DFT results

At the r²SCAN+D3(BJ)-ATM level, Sc₈C₃N [R3̄m, no. 166] shows a N(E) within ~0.4 eV of EF of 0.576 states/eV per atom.
At the r2SCAN level, the (110) surface of Pd₄SiP [I4₁/amd, no. 141] (8.0 Å film) (remark: doubtful) shows a N(E) within ~0.2 eV of EF of 0.397 states/eV per atom.
At the r²SCAN+D4 level, Cl incorporated on the S sublattice (Cl_S) (site 3 of 6) in MgCd₂Zn₃S₆ [P3m1, no. 156] (1 in 24) (remark: doubtful: it includes the strain energy of another functional's geometry) shows a substitution energy E_sub of 1.10 eV.
At the MACE-MPA-0 (machine-learned potential) level, ordered Ba₂As₀.₅P₀.₅ [P4/mmm, no. 123] shows a compression modulus of 28 GPa.
According to HSE06, the (10-10) surface of MgPb2S2Se [P-3m1] (14.0 Å film) has a theoretical minimum direct energy gap of 1.606 eV.
According to PBEsol, KReCl₄F₂ [I4/mmm, no. 139] has a formation energy from the elements of -1.45 eV atom⁻¹.
According to MACE-MPA-0 (machine-learned potential), Y₅Ag [P4/mmm, no. 123] has a compression modulus of 44 GPa.
According to PBEsol, Se substituting for Te in a sheet of WTe2 (4.17% Se) has a CBM depth below vacuum of 3.56 eV.
According to SOGGA, the (101) surface of Cu₂ZnCl₄ [I4̄2m, no. 121] (9.5 Å film) (remark: doubtful: it includes the strain energy of another functional's geometry) has a γ_surf of 0.09 J/m^2.
At the MACE-MPA-0 (machine-learned potential) level, GaAlBAs₃ [Imm2, no. 44] shows a formation energy from the elements of -0.11 eV atom⁻¹.
According to r²SCAN+rVV10, As substituting for S (site 6 of 8) in Hf2ZrTaS8 [Cm] (1 in 16) has a N(E) within ~0.4 eV of EF of 0.218 states/eV per atom.
According to TASK, a neutral Ni antisite on the Ti site (Ni_Ti) in MgTiNi₄ [F4̄3m, no. 216] (24-atom cell) has a N(E) within ~0.4 eV of EF of 0.902 states/eV per atom.
According to BEEF-vdW, the (101̄0) surface of NiGaF₆ [R3̄, no. 148] (7.1 Å film) (remark: doubtful: it includes the strain energy of another functional's geometry) has a γ_surf of 0.54 J/m^2.
At the r2SCAN level, HfZr₄Ti₂N₇ [R3m, no. 160] shows a unit cell dimension a of 3.175 Å and a lattice parameter c of 54.26 Å.
At the PBEsol+SOC level, the (112̄0) surface of VS [P6̄m2, no. 187] (6.2 Å film) shows a N(E) within ~0.2 eV of EF of 0.692 states/eV per atom, a largest single-site spin moment (m_max) of 1.412 Bohr magnetons and a highest atom-resolved orbital moment mL in absolute value of 0.020 Bohr magnetons.
According to PET-OMat-S+D3(BJ) (machine-learned potential), a neutral vacant N site (Va_N) (site 2 of 3) in anti-B-sesquioxide-type Mg₃N₂ (45-atom cell, Mg-rich) has a defect formation energy of 1.32 eV.
According to rev-vdW-DF2, the (100) surface of TaNb₂Si₂ [P4/mbm, no. 127] (13.4 Å film) has a work function Φ of 4.52 eV.
According to r2SCAN, the (11-20) surface of Hf3ZrC2Sn2 [P3m1] (6.6 Å film) has a N(E) within ~0.2 eV of EF of 0.560 states/eV per atom.
At the HSE06 level, the (110) surface of SrCaAuAl [Amm2, no. 38] (7.8 Å film) shows a work function Φ of 3.08 eV.
According to N12-SX, the (110) surface of MgVO3 [Cmcm] (18.6 Å film) has a largest single-site spin moment (m_max) of 0.965 Bohr magnetons.
At the MACE-MPA-0 (machine-learned potential) level, WRu₂Si [P4/mmm, no. 123] shows a lowest ω_opt(Γ) (< 0 if imaginary) of 93.93 1/cm.
According to r2SCAN, ordered Ba₀.₅Sr₃.₅PdAu₃ [Fmm2, no. 42] has a density of 7.552 g cm⁻³, an avg. NN distance rNN of 3.080 Å, a unit cell dimension a of 8.665 Å, a unit cell dimension b of 9.368 Å, a lattice parameter c of 23.24 Å and a mean separation ⟨d⟩ between strontium and its 7 closest neighbors of 3.281 Å.
According to r²SCAN+D3(BJ), a neutral As antisite on the Te site (As_Te) (3-fold site) in As₁₀Te₃ [R3̄m, no. 166] (52-atom cell, As-rich) has a defect formation energy of -0.13 eV.
At the HSE06 level, S substituting for O (site 2 of 4) in Ga2GeO5 [Pnnm] (1 in 20) shows a unit cell dimension a of 8.438 Å, a unit cell dimension b of 8.245 Å, a lattice parameter c of 5.780 Å, an average of the 3 shortest interatomic distances from the doping site of 2.296 Å and a change in average atomic volume of 1.920 %.
According to PET-MAD-S 1.6 (machine-learned potential), La incorporated on the Y sublattice (La_Y) (next to 3 P and 3 Te) in Y₈P₃Te₄Se [R3̄m, no. 166] (1 in 16) has a substitution energy E_sub of -0.10 eV.
At the PBEsol level, Sc₂Rh₄ZnGe [C2/m, no. 12] shows a V/N of 14.5 Å^3/atom.
According to HSE06, ordered Sr₀.₅Ca₀.₅Al₂Po₄ [P422, no. 89] has a SrAl₂Po₄–CaAl₂Po₄ mixing energy (I422 endmembers as reference) of 0.271 meV per atom.
At the r²SCAN+D3(BJ)-ATM level, the (001) surface of CdHfF6 [Fm-3m] (12.6 Å film) shows a CBM depth below vacuum of 3.93 eV.
According to optB88-vdW, a neutral Ag-on-Hf antisite in HfAgZn [P-62m] (27-atom cell) has a N(E) within ~0.4 eV of EF of 0.606 states/eV per atom.
According to PET-OMat-S (machine-learned potential), Au incorporated on the Mg sublattice (Au_Mg) (13-fold site) in Mg₆CoSn₂ [P6̄2m, no. 189] (1 in 18) has a substitution energy E_sub of -0.38 eV.
At the MS0 level, a neutral Mg antisite on the Rh site (Mg_Rh) in CaMg₈Rh₄ [C2/m, no. 12] (26-atom cell, from the pure elements) (remark: doubtful: it includes the strain energy of another functional's geometry) shows a defect formation energy of 1.20 eV.
According to WC, TaIr₅ [Cmmm, no. 65] has a theoretical VBM–CBM gap of 0.00 eV.